DFT results

We ran HSE06 on N_O-Y_Zr in m-zirconium oxide (charge -1, spin 1/2, on the O site with 4 Zr at a mean 2.21 Å, about C1 symmetry, nucleus: Zr with 6 O at 2.07 to 2.25 Å and 1 N at 2.25 Å, 2.25 Å from the atom with the most spin) (remark: this charge is never the stable one; the isotropic part lacks core polarization) and found that its axial hyperfine parameter b of ⁹¹Zr (defined by A∥ = a + 2b) is 0.74 MHz.
We ran HSE06 on La_Hf-Ta_Hf in HZO (HfZrO4) (#7) (polar orthorhombic phase, Hf and Zr in alternate (001) planes, charge +1, spin 1/2, about C1 symmetry, nucleus: Zr with 7 O at 2.01 to 2.33 Å, 2.1 Å from the atom with the most spin) (remark: a lower, rearranged state exists; the isotropic part lacks core polarization) and found that its axial hyperfine parameter b of ⁹¹Zr (defined by A∥ = a + 2b) is 0.91 MHz.